Calculated properties

When Pb on the Y site (PbY) in yttrium hexaboride in Pm-3m (1-in-8 replacement) is calculated with MS-PBEl, the density of states within about 0.4 eV of the Fermi level is 0.124 states/eV per atom.
We ran HSE06 hybrid DFT on GaSi2GeC3N in Pm and found that its formation energy is -0.2 eV per atom.
When Ta substituting for Ti in Ti2Rh6B in Fm-3m (1 in 8) is calculated with r2SCAN+SOC, the density of states within about 0.4 eV of the Fermi level is 0.518 states/eV per atom.
Experiment gives SrFeO3 (Pm-3m) an ordered moment of 2.7 μB (cubic perovskite, for Fe, 77 K, stoichiometric, helical order). We ran DFT (PBEsol) on cubic perovskite strontium ferrate(IV) and found that its largest spin moment on one atom is 2.547 μB.
When the neutral Sc vacancy (VSc) (next to 3 As and 3 Te) in Sc8As3Te4S in R-3m (supercell of 32 atoms) is calculated with r2SCAN+SOC, the density of states within about 0.4 eV of the Fermi level is 0.415 states/eV per atom.
When S substituting for Te (next to 4 Hg) in CdHgSeTe in P-4m2 (1 in 8) is calculated with r2SCAN meta-GGA, the lattice constant a is 4.483 Å, the lattice constant c is 12.57 Å, the mean distance from the doped site to its 4 nearest neighbours is 2.598 Å and the change in volume per atom is -1.968 %.
We ran r2SCAN meta-GGA on the (1 1 0) surface plane of ScTiIrNi in F-43m (8.8 Å thick layer) and found that its calculated band gap is 0.0 eV.
We ran DFT-LDA on Cd on the In site (CdIn) (site 2 of 6) in In6Se5S in P3m1 (1-in-18 replacement) (remark: doubtful) and found that its net spin moment of the cell is 0.238 μB and its largest spin moment on one atom is 0.025 μB.